First-principles data

ScPdGe (space group P-62m) / r²SCAN+rVV10, from the optical spectrum / plasma energy of the free electrons: 3.74 eV
Li<sub>2</sub>Ni<sub>12</sub>Si<sub>7</sub> (space group P-6, #174) / r²SCAN, from the optical spectrum / plasma energy of the free electrons: 2.54 eV
Fe<sub>6</sub>Al<sub>2</sub>C (space group P4/mmm, #123) / r²SCAN, from the optical spectrum / plasma energy of the free electrons: 2.58 eV
Y<sub>4</sub>C<sub>5</sub> (space group Pbam, #55) / r²SCAN, from the optical spectrum / plasma energy of the free electrons: 3.30 eV
Er4SiTe3 (space group Cmmm) / r²SCAN, from the optical spectrum / plasma energy of the free electrons: 3.58 eV
HgNb<sub>6</sub>Te<sub>8</sub> (space group P-3, #147) / r²SCAN+rVV10, from the optical spectrum / plasma energy of the free electrons: 1.68 eV
Sc3SbSe2 (space group C2/c) / r²SCAN, from the optical spectrum / plasma energy of the free electrons: 3.93 eV
antiperovskite Fe<sub>3</sub>RhN, wavelength: 5000, thickness: 10 / r²SCAN, from the optical spectrum / plasma energy of the free electrons: 3.29 eV
La2CCl (space group R-3m) / r²SCAN, from the optical spectrum / plasma energy of the free electrons: 3.50 eV
NdPd4As2 (space group P42/mnm) / r²SCAN, from the optical spectrum / plasma energy of the free electrons: 3.67 eV
NbZn<sub>2</sub>Ga (space group P4/mmm, #123) / r²SCAN+rVV10, from the optical spectrum / plasma energy of the free electrons: 5.04 eV
Sr4NiZn3 (space group Pm), wavelength: 555, thickness: 200 / r²SCAN, from the optical spectrum / plasma energy of the free electrons: 2.97 eV
SrPd<sub>6</sub>P<sub>2</sub> (space group Pa-3, #205) / r²SCAN, from the optical spectrum / plasma energy of the free electrons: 1.97 eV
Ti<sub>3</sub>Mo<sub>2</sub> (space group I4/mmm, #139) / r²SCAN+rVV10, from the optical spectrum / plasma energy of the free electrons: 5.36 eV
CaCr<sub>4</sub>C<sub>4</sub> (space group I4/m, #87), wavelength: 555, thickness: 200 / PBEsol, from the optical spectrum / plasma energy of the free electrons: 2.28 eV
Sc<sub>3</sub>TiNi<sub>4</sub> (space group P4/mmm, #123) / r²SCAN, from the optical spectrum / plasma energy of the free electrons: 4.84 eV
Hf2Zr3N4 (space group P-3m1) / r²SCAN, from the optical spectrum / plasma energy of the free electrons: 3.98 eV
BaPd<sub>2</sub>In<sub>3</sub> (space group P6/mmm, #191) / r²SCAN, from the optical spectrum / plasma energy of the free electrons: 5.75 eV
Hf<sub>6</sub>C<sub>5</sub> (space group C2/m, #12) / r²SCAN+rVV10, from the optical spectrum / plasma energy of the free electrons: 3.83 eV
orthorhombic MnFeP (space group Pnma) / r²SCAN, from the optical spectrum / plasma energy of the free electrons: 1.58 eV
DyNiAl (space group P-62m, #189) / r²SCAN, from the optical spectrum / plasma energy of the free electrons: 3.83 eV
half-Heusler MgPtSb / r²SCAN, from the optical spectrum / plasma energy of the free electrons: 6.27 eV
beta-MoB (space group Cmcm) / r²SCAN, from the optical spectrum / plasma energy of the free electrons: 6.86 eV
YSi<sub>3</sub> (space group I4/mmm, #139) / r²SCAN+rVV10, from the optical spectrum / plasma energy of the free electrons: 4.26 eV
ThCu<sub>6</sub>Al<sub>6</sub> (space group Immm, #71) / r²SCAN, from the optical spectrum / plasma energy of the free electrons: 5.30 eV
ScTiAs (space group P4/nmm, #129), wavelength: 633, thickness: 10 / PBEsol, from the optical spectrum / plasma energy of the free electrons: 3.41 eV
Co2MnGe (space group Fm-3m) / r²SCAN, from the optical spectrum / plasma energy of the free electrons: 4.89 eV
Pd25Ge9 (space group P-3) / r²SCAN+rVV10, from the optical spectrum / plasma energy of the free electrons: 3.04 eV
Ti<sub>4</sub>NbCo<sub>5</sub> (space group P4/mmm, #123) / r²SCAN, from the optical spectrum / plasma energy of the free electrons: 3.84 eV
MgZr5N6 (space group C2/m) / r²SCAN+rVV10, from the optical spectrum / plasma energy of the free electrons: 5.73 eV
Zr<sub>6</sub>MnZn<sub>5</sub> (space group Immm, #71) / r²SCAN, from the optical spectrum / plasma energy of the free electrons: 2.36 eV
YAlC (space group Cmcm, #63) / r²SCAN, from the optical spectrum / plasma energy of the free electrons: 2.73 eV